Mg6Ag2Ga (P-3m1, trigonal), neutral Mg vacancy (next to 3 Ag, 1 Ga and 10 Mg), 36-atom supercell, elemental reference states | OFR2 (remark: doubtful: it includes the strain energy of another functional's geometry) | defect formation enthalpy ΔHf: 0.5 eV
Ca3La5Se8 (R-3m, rhombohedral), neutral Se vacancy (next to 3 Ca and 3 La), 32-atom supercell, elemental reference states | DFT (PBEsol) | defect formation enthalpy ΔHf: 4.5 eV
Y4SiPTe2 (P2/m, monoclinic), neutral Te-on-Si antisite, 32-atom supercell, elemental reference states | HSE06 hybrid DFT (remark: doubtful: it includes the strain energy of another functional's geometry) | defect formation enthalpy ΔHf: -1.1 eV
Ba2AuGa3Al4 (P-4m2, tetragonal), neutral Al-on-Ga antisite (5-fold site), 30-atom supercell, elemental reference states | DFT (PBEsol) | defect formation enthalpy ΔHf: 0.4 eV
WPt6Ni (P4/mmm, tetragonal), neutral Ni vacancy, 32-atom supercell, elemental reference states | r2SCAN meta-GGA (remark: doubtful) | defect formation enthalpy ΔHf: 0.4 eV
TiV2MoO10 (P4), neutral Cu interstitial, 28-atom cell, from the pure elements | HSE06 hybrid DFT (remark: doubtful: it includes the strain energy of another functional's geometry) | defect formation enthalpy ΔHf: 0.9 eV
Pd8Zn2As (Immm, orthorhombic), neutral Zn-on-Pd antisite (next to 8 Pd and 4 Zn), 33-atom supercell, elemental reference states | r2SCAN meta-GGA | defect formation enthalpy ΔHf: -0.7 eV
IrNi3Ge2 (Pmc21, orthorhombic), neutral Ni vacancy (4-fold site), 24-atom supercell, elemental reference states | r2SCAN meta-GGA | defect formation enthalpy ΔHf: 0.5 eV
Cd6HgTe7 (P1, triclinic), neutral Cd vacancy (site 1 of 6), 28-atom supercell, elemental reference states | r2SCAN meta-GGA | defect formation enthalpy ΔHf: 2.8 eV
Mo3Pd13 (Amm2, orthorhombic), neutral Pd-on-Mo antisite (next to 1 Mo and 11 Pd), in the molybdenum-rich limit, using a cell of 32 atoms | r2SCAN meta-GGA | defect formation enthalpy ΔHf: 0.0 eV
Hf4Ti2CN5 (P3m1), neutral C vacancy, 48-atom cell, from the pure elements | HSE06 hybrid DFT (remark: doubtful: it includes the strain energy of another functional's geometry) | defect formation enthalpy ΔHf: 2.2 eV
Ga4Al4NP7 (Cm, monoclinic), neutral interstitial O atom, 32-atom supercell, elemental reference states | HSE06 hybrid DFT (remark: doubtful: it includes the strain energy of another functional's geometry) | defect formation enthalpy ΔHf: -2.1 eV